When the aqueous cleavage of the Ga-P bond of Ga(OH)2(H2O)-PH2 (a cluster model of GaP) by HF (1 further explicit water, etchant at 1 mol/L, a path on which the metal first binds the new group) is calculated with ωB97M-V/SMD//B3LYP-D4 (remark: this method missed its lab check; includes the metal's uptake of water; the metal may hold too few waters), the electronic energy of the pre-reaction complex with respect to the separated reactants is -51.7 kJ/mol, the ΔE_elec of TS1 (Ga–F formation, 2 H transfers) vs. separated reactants is -19.2 kJ/mol, the Eel(INT1, bond intact, new non-water group on the metal) − Eel(separated reactants) is -77.4 kJ/mol, the electronic energy ΔE of the second TS (transfer of 3 H) measured from the separated reactants is 3.6 kJ/mol, the electronic energy of IM2 (uncleaved, with a new non-water group attached to the metal) relative to the sum of the isolated reactant energies is -47.3 kJ/mol and the ΔE(TS3, Ga–P cleavage) relative to isolated reactants is -55.0 kJ/mol.
We ran DFT-r2SCAN on an O atom (bonded to 1 In and 3 Zn; 2.64 Å from the defect) at an O vacancy holding one H (charge -1; as H on metal; the missing O was bonded to 1 In and 3 Zn; nearest metals Zn at 2.0 Å, Zn at 2.1 Å, Zn at 2.4 Å, In at 2.5 Å and Zn at 3.1 Å) in a-InZnO (In:Zn = 1:3) (remark: not checked against measurements; a learned potential made the glass; it may ionize in a larger cell; metals trap two of the electrons, and in HSE06 such forms are almost never as stable as charge +1; includes a lasting rearrangement of the glass; without the cell's charged background, about 0.2 eV higher per unit of positive charge; with the core hole its sign may differ) and found that its initial-state O 1s binding energy relative to the average for oxygen in the defect-free film is -0.15 eV and its defect-induced initial-state shift in the O 1s binding energy of the same atom is 0.38 eV.
When hcp calcium metal is calculated with RPBE, the unit cell dimension a is 3.973 Å and the lattice parameter c is 6.534 Å. In the lab, it shows a = 3.98, c = 6.52 Å (hcp, above 450 C).
We ran LAK on GaPtSc in Pnma (after r2SCAN structural relaxation, unit cell with b < a < c) and found that its G/A (ballistic) across (001) is 0.387 ×10¹⁵ S/m², its G/A (ballistic) across (100) is 0.636 ×10¹⁵ S/m², its G/A (ballistic) across (010) is 0.526 ×10¹⁵ S/m², its G/A (ballistic) across (110) is 0.603 ×10¹⁵ S/m², its G/A (ballistic) across (101) is 0.588 ×10¹⁵ S/m² and its G/A (ballistic) across (011) is 0.501 ×10¹⁵ S/m².
We ran rev-vdW-DF2 on r²SCAN+rVV10 geometries on one Sn atom on free-standing pristine monolayer GaS (remark: the same calculation in r2SCAN+rVV10 missed its lab check) and found that its binding energy at the global-minimum site with respect to the free atom, positive if bound is 0.86 eV and its relative energy of the permeation transition state (reference: isolated atom) is 0.90 eV.
When the aqueous speciation reaction [B(OH)3] + C2H2O4 = [B(C2O4)(OH)(H2O)] + H2O (ligand, in any protonation state: oxalate) is calculated with DLPNO-CCSD(T)/CBS//B3LYP-D4 plus ωB97M-V/SMD solvation with no outer waters (remark: not checked against measurements, and ωB97M-V/SMD's mean absolute error on binding constants is 8.1 log units), the log_10 K (25 °C) is -4.4.
When *MoO(CH2CHCHCH2) → *Mo(CH2CHCHCH2) + *O over Mo(110) is calculated with r²SCAN+rVV10//rev-vdW-DF2 (remark: this method puts whole depositions too far uphill; close to its periodic image, so may depend on the cell's size), the reaction energy with each species adsorbed separately is 0.03 eV.
We ran HSE06 ΔSCF on r²SCAN geometries on a Ga atom (with a share of the trapped electrons; neighbours O at 1.84, 2.00 and 2.08 Å; nearest metal Zn at 2.75 Å; 1.44 Å from the defect) at an O vacancy (charge 0; the missing O was bonded to 1 Ga and 2 Zn; nearest metals Ga at 1.4 Å, Zn at 1.6 Å, Zn at 2.4 Å, Zn at 3.2 Å and In at 3.5 Å) in amorphous InGaZnO4 of low density (5.24 g/cm³) (remark: not checked against measurements; a learned potential made the glass) and found that its ΔBE(Ga 2p) relative to the Ga mean in the defect-free film is -0.26 eV.
We ran ωB97M(2)//PBE0-D3(BJ) on gaseous Ru(hfac)2 (hfac: hexafluoroacetylacetonato) and found that its singlet–triplet splitting, ES − ET is 40.5 kJ/mol.
We ran harmonic transition-state theory on optB88-vdW//rev-vdW-DF2 on the reaction cyclo[CCHCHCHCH]* → cyclo[CCCHCHCH]* + H* on Mo/Si-terminated tetragonal MoSi2(110) (remark: the same calculation in rev-vdW-DF2 missed its lab check on barriers) and found that its 200 °C forward rate constant, log10(k/s⁻¹) is 9.9, its 300 °C forward rate constant, log10(k/s⁻¹) is 10.7, its 400 °C forward rate constant, log10(k/s⁻¹) is 11.2 and its lg(k_rev/s⁻¹) at 300 °C, site-normalised, unit coverages is 4.3.
When the reaction Si-H* + SiH3Cl → Si-SiH2Cl* + H2 on (110) face of silicon in which every outermost atom carries one hydrogen atom (1.25 nm² supercell) is calculated with HSE06-D3(BJ)//r²SCAN+rVV10 (remark: r2SCAN+rVV10 missed its lab check on barriers), the activation energy from the adsorbed state is 2.10 eV and the ΔETS (vs. separated reactants) is 1.81 eV.
We ran optB88-vdW//r²SCAN+rVV10 on the reaction Mo(CO)6 → Mo(CO)5* + CO at a full inhibitor layer of HCOOH (bound by HCOOH + OH* → CHO2* + H2O; 4.5 per nm²) on amorphous Al2O3 with 7.2 OH per nm² (1.11 nm² cell) (remark: not checked against measurements; one patch of a glass that a learned potential made; the slab has a lower form) and found that its ΔEr for forming the adsorbed products from the non-interacting reactants is 1.23 eV and its ΔEr for non-interacting reactants going to non-interacting products is 1.46 eV.
We ran HSE06 ΔSCF on r²SCAN+rVV10 geometries on a C atom (in a molecule with no bond to the surface; bonded to 2 H, O and C) of intact adsorbed EtOH on (101) face of alpha-cristobalite SiO2 with 2.4 O-bound trimethylsilyl groups and 2.4 OH groups per square nanometre (adsorption density 0.61 nm⁻²) (remark: not checked against measurements; one of several forms of this termination) and found that its core-level C 1s binding-energy shift (relative to C bonded to 2 H, O and C in gaseous EtOH) is -1.11 eV.
When Cl on As's site in zinc-blende InAs in F-43m (charge +2) is calculated with DFT-HSE06, the isotropic on-site force constant of Cl is 1.3 eV/Å².
When gaseous SeMe(SiMe3) is calculated with PBE0-D3(BJ), the central-atom-to-ligand Se-C distance is 1.956 Å, the central-atom-to-ligand Se-Si distance is 2.287 Å, the IAO atomic charge at the Se centre is -0.15 e and the QTAIM charge on the central Se is -0.57 e.
When gaseous PMe2(NHtBu) (name: (tert-butylamino)dimethylphosphine) is calculated with PBE0-D3(BJ)//ωB97X-D3(BJ) (remark: not checked against measurements), the vertical ionisation energy (VIE) is 8.22 eV and the ionization energy (adiabatic) is 7.00 eV.
We ran r²SCAN-D4//PBE0-D3(BJ) on the gas-phase reaction MoCl2(OiPr)3 → MoCl(OiPr)3 + Cl and found that its bond dissociation enthalpy (BDE) at 298 K is 315.0 kJ/mol.
When the complex formed by a lanthanum-on-hafnium substitution and a missing oxygen atom in monoclinic hafnium dioxide in P21/c (3-coordinate O site, mean O–Hf bond length 2.08 Å, spin-only moments 0 μB (charge +1) and 1 μB (charge 0)) is calculated with HISS + one-dimensional multiphonon theory with HSE06 coupling (remark: near or past the s-wave limit, so it only shows fast capture; such values missed their lab check badly, and real capture can be far faster), the σn(T = 300 K) for direct multiphonon capture of an electron at a defect of charge +1 is 8.5e-15 cm².
We ran DFT (LDA) on Y-doped wurtzite AlN with Y on 16.7% of cation sites, filling adjacent (0001) planes one after another (Al40Y8N48 cell relaxed to zero stress, spatially uniform P reversal passing through the layered hexagonal configuration) (remark: not checked against measurements) and found that its activation barrier for ferroelectric switching is 196.7 meV per formula unit and its total energy change on polarization reversal with the dopant configuration frozen is -0.1 meV per formula unit.
We ran ωB97M-V//ωB97X-D3(BJ) on gaseous Ir(EtCp)(CO) (name: carbonyl(ethylcyclopentadienyl)iridium) (remark: not checked against measurements) and found that its vertical detachment energy of the anion is 1.75 eV.
We ran HSE06 ΔSCF on r²SCAN geometries on the metal atom (of those within 4 Å) whose 1s level changes most at an O vacancy (charge +2) in amorphous InGaZnO_x (In/Ga/Zn molar ratio 2/1/3) (remark: not checked against measurements; a learned potential made the glass) and found that its 1σ width of the In 3d core-level shift (CLS) distribution for the 4 sites where that species is In is 0.29 eV.
When a Zn atom (bonded to 3 O; to 4 O without the defect; 1.65 Å from the defect) at an O vacancy (charge 0; the missing O was bonded to 2 In and 2 Zn; nearest metals Zn at 1.7 Å, In at 1.8 Å, In at 2.5 Å, Zn at 2.6 Å and Zn at 3.5 Å) in amorphous InGaZnO_x (In/Ga/Zn molar ratio 1/1/2) is calculated with DFT-r2SCAN (remark: not checked against measurements; a learned potential made the glass; with the core hole its sign may differ), the initial-state Zn 1s binding energy relative to the average for zinc in the defect-free film is 0.63 eV and the defect-induced initial-state shift in the Zn 1s binding energy of the same atom is 0.38 eV.
When monolayer SnS2 on monolayer GaSe in antiparallel AbbA CbA stacking (stacking sequence read from the bottom up, capital letters denote anions, lattice-matched by strain) is calculated with optB86b-vdW (remark: not checked against measurements), the ΔV (top vacuum − bottom vacuum) is -130.8 mV, the interlayer shear mode of rigid layers is 17.6 cm^-1 and the rigid-layer LBM frequency is 28.1 cm^-1.
We ran rev-vdW-DF2 on the reaction Ru(acac)2* → Ru(acac)* + acac* on Ru/Si-terminated CsCl-type RuSi(110) (acac: acetylacetonate) (remark: this method puts whole depositions too far uphill) and found that its reaction energy with each species adsorbed separately is 0.38 eV.
When a missing indium atom in cubic indium sesquioxide (6-coordinate In site, mean In–O bond length 2.19 Å, spin-only moments 2 μB (charge +1) and 1 μB (charge 0)) is calculated with DD-r²SCAN (remark: the same atoms are lower as another defect; such values missed their lab check), the emission linewidth at 0 K for electron capture by the +1 charge state is 0.49 eV.
We ran ωB97M-V//ωB97X-D3(BJ) on the reaction SF5Cl(g) + e⁻ → SF5(g) + Cl⁻(g) (remark: not checked against measurements) and found that its Eth (thermochemical, 0 K) is -1.08 eV.
When single In atom on freestanding pristine monolayer HfS2 in the 1T phase is calculated with rev-vdW-DF2 on r²SCAN+rVV10 geometries (remark: the same calculation in r2SCAN+rVV10 missed its lab check; may not be converged), the relative energy of the permeation transition state (reference: isolated atom) is 3.17 eV.
We ran scalar-relativistic PBE0 on an isolated Mg⁰–Mo⁰ atom pair (pair energy minus the sum of the isolated-atom energies, lowest state found) (remark: not checked against measurements) and found that its V(r = 0.5 Å) is 1006.7 eV, its V(r = 0.6 Å) is 557.5 eV, its V(r = 0.7 Å) is 334.0 eV, its V(r = 0.8 Å) is 215.5 eV, its V(r = 0.9 Å) is 143.7 eV and its V(r = 1 Å) is 96.99 eV.
We ran ωB97M-V/SMD//B3LYP-D4 on the aqueous cleavage of the Si-H bond of Si(OSiH3)(SiH3)2-H (a cluster model of silicon's native oxide) by HF (3 further explicit waters, etchant at 1 mol/L, associative path) (remark: this method missed its lab check) and found that its ΔE‡_elec(gas) contribution to ΔG‡ (25 °C) is 41.0 kJ/mol, its implicit-solvent correction to the activation free energy at 25 °C is -20.4 kJ/mol, its ZPE correction to the activation free energy at 25 °C is -2.4 kJ/mol, its thermal enthalpy term ΔH‡_therm of the Gibbs energy of activation at 25 °C is -0.3 kJ/mol and its activation entropy term −TΔS‡ at 25 °C is 53.6 kJ/mol.
When an isolated pair of neutral Al and Te atoms (lowest electronic state found, spin-unrestricted) is calculated with scalar-relativistic r²SCAN, the number of unpaired electrons (nα − nβ) at r = 2 Å is 1 and the number of unpaired electrons (nα − nβ) at r = 2.2 Å is 1.
When gaseous PtOCl2 (name: dichlorooxoplatinum) is calculated with ωB97M-V//ωB97X-D3(BJ) (remark: the singlet is spin-contaminated, so the true gap may differ much; a ground state's spin is unsure), the relative electronic energy of the singlet (triplet = 0) is 0.10 eV.
We ran harmonic transition-state theory on rev-vdW-DF2 on the reaction Al(CH3CH(CH2)CH3)2(Cp)* → Al(CH3CH(CH2)CH3)(Cp)* + CH3CH(CH2)CH3* on Al-terminated Al3Ti(110) (remark: this method missed its lab check on barriers; the path may rise further; only an estimate, as no saddle converged) and found that its 200 °C forward rate constant, log10(k/s⁻¹) is 5.1, its 300 °C forward rate constant, log10(k/s⁻¹) is 6.4, its 400 °C forward rate constant, log10(k/s⁻¹) is 7.4, its lg(k_rev/s⁻¹) at 300 °C, site-normalised, unit coverages is -0.1 and its log10 of the reactive sticking coefficient at 300 °C is -4.9.